Simulation summary

crystal	space group	theory	epitaxial strain on Ge(001) (best simple symmetry-preserving lattice match) [%]
tetragonal BaSrB2O5	#140	r2SCAN	0.4